Co2PCl (R3m) (at 2 GPa) was studied in rev-vdW-DF2, where its lattice parameter along the a axis equals 3.399 angstrom, its c equals 18.92 angstrom, its ρ equals 4.848 g/cm³, its average nearest-neighbor distance ⟨dNN⟩ equals 2.194 angstrom, its shortest Cl nearest-neighbour distance equals 2.320 angstrom and its d_max from Cl to its first coordination shell equals 2.320 angstrom.